* PdSe in P6$_3$/mmc: r²SCAN ρ 8.37 g/cm^3, decomposition energy ΔE$_d$ (compound minus competing phases) 90 meV atom⁻¹, cohesive energy per atom 3.61 eV/atom, density of states at the Fermi energy 0.46 per eV per atom; vs measured: PdSe (P42/m): density 7.8 g/cm³
* Hg$_2$Zn$_2$TeS$_3$ in C2: r2SCAN+rVV10 ρ 6.48 g/cm^3, decomposition energy ΔE$_d$ (compound minus competing phases) 88 meV atom⁻¹, cohesive energy per atom 2.57 eV/atom